Calculated properties

| Formula | Space group | System | Theory | Remark | Surface energy [J/m2] | observed |
|---|---|---|---|---|---|---|
| tetragonal intermetallic SrCo2Al9(101) surface | I41/amd | spin-restricted | r²SCAN | - | 1.03 | - |
| MgAuGa | Pnma | (100) surface | r²SCAN | - | 0.85 | - |
| cubic intermetallic TaMoRe2(211) surface | Fm-3m | - | r²SCAN | - | 3.25 | - |
| monoclinic tantalum tungsten silicide Ta2W3Si10(401) surface | C2/m | - | r²SCAN | - | 2.37 | - |
| tetragonal thallium tin bromide TlSn2Br5(102) surface | I4/mcm | - | r2SCAN+rVV10 | - | 0.21 | - |
| cubic barium titanium niobium oxide Ba2TiNbO6(100) surface | Fm-3m | - | r²SCAN | - | 1.21 | - |
| cubic intermetallic Re3Ni(110) surface | Pm-3m | spin-restricted | GGA-PBEsol | - | 3.48 | - |
| chalcopyrite ZnGeAs2 | I-42d | (102) surface | r2SCAN+rVV10 | - | 0.88 | - |
| rhombohedral KNbO3(11-20) surface | - | - | r²SCAN | - | 1.02 | - |
| tetragonal As2Be11P6Sr(001) surface | I-4m2 | - | r2SCAN+rVV10 | may be polar | 1.88 | - |
| theta-Al2O3(100) surface | - | - | r²SCAN | - | 0.81 | Al2O3 (phase not stated): mean surface energy = 0.905 J/m² (face) |
| hexagonal magnesium hafnium nitride MgHf3N4(10-10) surface | P63/mmc | - | r²SCAN | - | 1.96 | - |
| orthorhombic intermetallic GdFeCoNi3(113) surface | Amm2 | - | r²SCAN | - | 1.95 | - |
| trigonal MoO9Te3(0001) surface | P31c | - | r2SCAN+rVV10 | - | 0.25 | - |
| trigonal As4Si11(10-12) surface | P-3m1 | - | r²SCAN | - | 1.18 | - |
| cubic intermetallic PtZn4(221) surface | P213 | - | r²SCAN | - | 1.11 | - |
| triclinic B4BaLa2O12Th(011) surface | P-1 | - | r²SCAN | - | 0.76 | - |
| Ca7LuPd8 | Pm-3m | (111) surface | r²SCAN | - | 0.93 | - |
| tetragonal magnesium iron aluminum nitride MgFe2AlN4(102) surface | I-4 | - | r²SCAN | - | 1.67 | - |
| hexagonal titanium vanadium carbide TiVC2(10-12) surface | P63/mmc | - | r²SCAN | - | 2.30 | - |
| CaLaNb2O3N3 | Pm | (010) surface | r²SCAN | - | 1.32 | - |
| orthorhombic Ga2GeIr2RuSnZn(013) surface | Pnn2 | - | r²SCAN | - | 1.42 | - |
| monoclinic O6SnTe2(001) surface | P21/c | - | r2SCAN+rVV10 | - | 0.85 | - |
| tetragonal intermetallic CaTiPd2Bi2(101) surface | I-42d | - | r²SCAN | - | 0.97 | - |